Calculated properties

Mg2PtCu3 [R-3m], (01-15) surface by DFT (r2SCAN) -> surface energy γ 1.54 J/m^2
cubic TaFeGe [F-43m], (331) facet by DFT (r2SCAN) -> surface energy γ 2.27 J/m^2